DFT results

Within DFT-r2SCAN, an O vacancy in amorphous InGaZnO4 of low density (5.53 g/cm³) (mean over O sites bonded to 2 In + 2 Zn) (remark: a learned potential made the glass; not checked against measurements) is found to have a ΔE relative to the O-site average, q = +2 of -0.04 eV.